Calculated properties

formula & symmetry & system & method & remark & result & experimental value \\
\hline
Si2GeN4 & P21/m & - & r2SCAN meta-GGA & - & mean atomic volume 11 Å3/atom & - \\
Rh & - & (0001) film, about 11 Å thick, with Ru for the outermost Rh & GGA-PBE & - & work function φ 5.3 eV & - \\
Mo$_{4}$S$_{5}$SeTe$_{2}$ & Cm & ultrathin sheet, layer number N = 1 & DFT-LDA & doubtful & EA 3.7 eV & - \\
LaLuO3 & P-3m1 & neutral O vacancy (12-fold site), 30-atom cell, from the pure elements & SevenNet-0 (machine-learned potential) & - & defect formation energy 6.2 eV & - \\
In$_{3}$GaTe$_{2}$Se$_{2}$ & C2 & - & PET-MAD-S 1.6 (machine-learned potential) & - & mean atomic volume 30 Å3/atom & - \\
AuCuAl$_{4}$ & I422 & - & GGA-PBEsol & - & DOS near E$_{F}$ (about ±0.2 eV) 0.339 states/eV per atom & - \\
β-Si$_{3}$N$_{4}$(0001) slab & - & 5.8 Å slab & DFT-LDA & - & EA 4.0 eV & Si3N4 (amorphous): electron affinity = 2 eV \\
K$_{2}$RhF$_{6}$ & - & (10$\bar{1}$0) slab, thickness ~10 Å, Cs replacing the outermost K atoms & HSE06 hybrid DFT & - & maximum local spin moment 0.800 μB & - \\
Nb$_{2}$AsP(100) slab & Pmm2 & 15.2 Å slab & HSE06 hybrid DFT & - & work function φ 4.9 eV & - \\
NaCl-type ThSb(001) slab & - & 12.6 Å slab & GGA-PBEsol & - & surface energy 0.7 J/m² & - \\
GaAlN2 & Cm & Sn substituting for Al (site 2 of 3), 16.7% Sn & r2SCAN meta-GGA & - & calculated largest eigenvalue gap in the neighborhood of the Fermi level 2.550 eV; calculated HOMO-LUMO gap 0.000 eV & - \\
Sr$_{2}$HfZrO$_{6}$(100) slab & I4/m & 5.7 Å slab & GGA-PBEsol & - & surface energy 1.1 J/m² & - \\
AlN & F-43m & (110) surface, 9.3 Å film & GGA-PBEsol & - & ionization energy 5.7 eV & AlN (P63mc): ionisation energy = 9.5 eV (air-exposed epitaxial film, unchanged after sputter and anneal, synchrotron ARUPS) \\
TiSnTaS6 & R3 & sheet, 2 layers & rev-vdW-DF2 & - & DOS near E$_{F}$ (about ±0.2 eV) 0.205 states/eV per atom & - \\
galena (PbS) & Fm$\bar{3}$m & (110) slab, 10.6 Å slab & r2SCAN meta-GGA & doubtful: it includes the strain energy of another functional's geometry & surface energy 0.5 J/m² & - \\
RbNaH$_{2}$ & P4/mmm & - & GGA-PBEsol & - & average electronic part of the relative permittivity 3.215; zero-frequency electronic refractive index (directional average) 1.793; birefringence (n$_{e}$ − n$_{o}$) -0.020 & - \\